When the gas-phase dissociative ionization e⁻ + GeMeBr3 → GeBr3⁺ + CH3 + 2 e⁻ is calculated with CCSD(T)//ωB97X-D3(BJ) (remark: not checked against measurements), the thermochemical threshold energy at 0 K is 11.31 eV.
When the gas-phase dissociative electron attachment e⁻ + InF2Cl → InFCl⁻ + F is calculated with CCSD(T)//ωB97X-D3(BJ) (remark: not checked against measurements), the thermochemical threshold energy at 0 K is 1.19 eV.
We ran r2SCAN molecular dynamics on the recoil ejection of F from the surface of H-passivated Si(100)-2×1 (one H on every dimer atom) after an uptake of 1.7 HF/nm² (F knocked outward at 0° to the surface normal, starting 0.13 Å below the highest atom, 1 F-Si bond to the substrate, 1.18 nm² supercell at 0 K) (remark: this method missed its lab check on differences between elements' cohesive energies; from the kinematics of one elastic head-on hit from behind, so not a sputtering threshold) and found that its minimum He ion energy to give the threshold recoil is 13.4 eV, its minimum Ne ion energy to give the threshold recoil is 7.69 eV, its minimum Ar ion energy to give the threshold recoil is 8.79 eV, its minimum Kr ion energy to give the threshold recoil is 12.7 eV, its minimum Xe ion energy to give the threshold recoil is 17.4 eV and its minimum electron energy to give the threshold recoil is 62.7 keV.
When a C atom (in C7H6O; bonded to H and 2 C; one of 5 alike) of reacted benzaldehyde (inserted into a surface Si-O bond) on amorphous SiO₂ after drying, with 1.4 free OH/nm² and exposed, strained Si centers (at a coverage of 0.69/nm²) is calculated with HSE06 ΔSCF on r2SCAN+rVV10 geometries (remark: its lab check passed, but had no case like this; one small patch, and a learned potential made the glass; the surface is metastable, as it has a lower form; other products may be lower), the core-level C 1s binding energy (from the vacuum level of the adsorbate-free surface, calibrated to one measured line) is 289.80 eV.
When the second transition state in the aqueous cleavage of the Si-Si bond of Si(OSiH3)(SiH3)2-SiH3 (a cluster model of silicon under its native oxide) by HF2⁻ (3 further explicit waters, etchant at 1 mol/L, direct path with no adduct; at this point: 2 H transfers) is calculated with B3LYP-D4/C-PCM, the Si-Si distance (bond to the leaving group) is 4.084 Å and the magnitude of the imaginary frequency is 758 cm-1.
We ran r2SCAN+rVV10 on Sn-doped tetragonal HfO₂ (P42/nmc) with 3.12% of the cation sites substituted (fully relaxed, single Hf₃₁SnO₆₄ SQS) and found that its effective coordination number of Sn is 5.4, its mean bond length of Sn is 2.054 Å, its effective coordination number of Hf is 6.6, its mean bond length of Hf is 2.137 Å, its effective coordination number of O is 3.3 and its mean bond length of O is 2.135 Å.
When Al(Me-amd)(CH3) adsorbed on Ru(10-15) (Me-amd: N,N'-dimethylacetamidinate) is calculated with rev-vdW-DF2 (remark: this method missed its lab check; some starts fell apart, so it may be short-lived), the formation energy (against Al(s), CH4(g), NH3(g) and H2(g)) is 0.60 eV.
When Zr(NMe2)4 adsorbed on fluorinated wurtzite ZnO(10-10), with 11.9 F per nm² (associative (non-dissociative) adsorption at 0.50 nm⁻²) is calculated with rev-vdW-DF2//r2SCAN+rVV10 (remark: not checked against measurements; the surface is metastable, as it has a lower form; a bond of the surface opens), the adsorption energy (negative if bound) is -2.60 eV.
We ran LAK on r2SCAN geometries on an O atom (bonded to 2 In, 1 Ga and 1 Zn at 1.89 to 2.24 Å) in amorphous InGaZnO₄ quenched at 3 K/ps (quenched sample no. 8, free of defects) (remark: such values missed their lab check; a learned potential made the glass) and found that its quadrupole coupling C_Q of ¹⁷O is -1.81 MHz.
We ran r2SCAN ΔSCF on r2SCAN+rVV10 geometries on a surface Mo atom (bonded to 10 Mo, and to C of the adsorbate; level with the adsorbate-free surface's top heavy atom) beside the adsorbed product of the step Ru(dmbd)(CO)3 → Ru(dmbd)(CO)2* + CO* (dmbd = 2,3-dimethylbutadiene) on bare (110)-oriented molybdenum surface (at a coverage of 0.89/nm²) (remark: its lab check passed, but had no case like this; the product may have lower forms) and found that its core-level Mo 3d5/2 binding energy (from the Fermi level, calibrated to one measured line) is 227.75 eV, its core-level Mo 3d5/2 binding-energy shift (relative to the substrate's own line) is -0.15 eV, its initial-state part of the Mo 3d5/2 shift (relative to the substrate's own line) is -0.14 eV and its final-state (screening) part of the Mo 3d5/2 shift (relative to the substrate's own line) is -0.01 eV.
We ran DFT-r2SCAN on interstitial Br in Ir in Fm-3m (most stable site, Br next to 4 Ir, Br taken from Br2 gas) (remark: not checked against measurements; the small cell strains the interstitial, raising its energy) and found that its solution energy (without zero-point energy) is 11.02 eV and its solution energy (with zero-point energy) is 11.08 eV.
When the gas-phase dissociative electron attachment e⁻ + CH3CO → CMe⁻ + O (parent molecule: acetyl radical) is calculated with r2SCAN-D4//ωB97X-D3(BJ) (remark: not checked against measurements), the thermochemical threshold energy at 0 K is 7.26 eV.
When Hf at the Si position in beta-silicon nitride (global-minimum configuration found for each charge state) is calculated with DFT-HSE06 (remark: the supercell may bias an open shell's anisotropy; not checked against measurements), the change in formation energy at a hydrostatic volume change of -1.5% (charge -1, Fermi level at the valence band top) is 332 meV, the change in formation energy at a hydrostatic volume change of +1.5% (charge -1, Fermi level at the valence band top) is -328 meV, the change in formation energy at -2% biaxial strain in the (001) plane (charge -1, Fermi level at the valence band top) is 535 meV, the change in formation energy at +2% biaxial strain in the (001) plane (charge -1, Fermi level at the valence band top) is -544 meV, the change in formation energy at -1% strain under uniaxial stress along [100] in the most favourable orientation (charge -1, Fermi level at the valence band top) is 22 meV and the change in formation energy at +1% strain under uniaxial stress along [100] in the most favourable orientation (charge -1, Fermi level at the valence band top) is -169 meV.
When Ti-doped InGaZnO₄ (R3m, 6.25% of In sites, 7.7×10²⁰ cm⁻³) (crystal with separate Ga and Zn layers, neutral dopants in a periodic supercell, undoped r2SCAN lattice parameters, without SOC) is calculated with DFT-r2SCAN (remark: not checked against measurements; one dopant per cell can't show mixed charge states), the number of free electrons per dopant is 1.
When Ir at an interstitial site in GaN (gallium(III) nitride) (spin-polarized, total moment 1 μB at charge state +2 and 0 μB at charge state +1) is calculated with DD-r2SCAN (remark: one charge is never the lowest (negative U); such values missed their lab check), the relaxation energy (charge +2, from the geometry of charge +1) is 0.58 eV, the Huang Rhys factor (charge +2, from the geometry of charge +1) is 13, the effective phonon energy (charge +2, along the +2/+1 configuration coordinate) is 36 meV, the relaxation energy (charge +1, from the geometry of charge +2) is 0.65 eV, the Huang Rhys factor (charge +1, from the geometry of charge +2) is 13 and the effective phonon energy (charge +1, along the +2/+1 configuration coordinate) is 44 meV.
When Ge on Ga's site next to a vacancy of O in β-Ga2O3 in C2/m (charge +1, on the O site with 3 Ga at 1.84 to 1.94 Å and the Ga site with 4 O at 1.84 to 1.87 Å) is calculated with DFT-r2SCAN, the Bader charge of O (one atom 3.1 Å from the defect's centre) is -1.30 e, the Bader charge of O (one atom 3.4 Å from the defect's centre) is -1.29 e, the Bader charge of O (mean over 2 atoms 3.6 Å from the defect's centre) is -1.29 e and the Bader charge of Ga (one atom 3.9 Å from the defect's centre) is 1.92 e.